DFT results

DD-RSH-CAM gives an arsenic interstitial defect (As_i) in MgZnSe2 (space group P-4m2) (ordered alloy) (remark: the guest may have taken a host atom's site) a nearest-neighbour As–Se distance, charge state +3 of 2.39 Å and a nearest-neighbour As–Se distance, charge state +2 of 2.40 Å.